compound & space group & system & functional & remark & top optical phonon [cm⁻¹] \\
\hline
AlCs$_{2}$ScTe$_{4}$ & C2 & (001) plane strained biaxially by +3% & r2SCAN meta-GGA & without LO-TO splitting & 340 \\